## zirconium substituted on the hafnium site at the 180° domain wall on (100) in ferroelectric Pca2_1 Hf$_{0.5}$Zr$_{0.5}$O$_2$, tetragonal pattern unchanged across the wall, polar layers unshifted, cations ordered in alternating planes ⊥ c, charge q = 0, defect position (0, 0, 0) in nonpolar parent-cell coordinates, wall area 51 Å²/defect
LDA on r2SCAN+rVV10 geometries results
remark: not checked against measurements; the fixed cell favours places midway through a step
binding energy to the wall (positive if they attract): 0.007 eV

## Sc in place of Ga paired with Sc in place of Ga at the 180° domain wall on (10-10) in wurtzite GaN, the zigzag inversion boundary IDB*, charge 0, defect at (0.333, 0.667, 0) and (-0.667, -0.333, 0) of the non-polar parent's cell, one defect per 99 Å² of wall
LDA on r2SCAN+rVV10 geometries results
remark: not checked against measurements
binding energy to the wall (positive if they attract): 0.132 eV
size of its energy difference between the two domains: 0.001 eV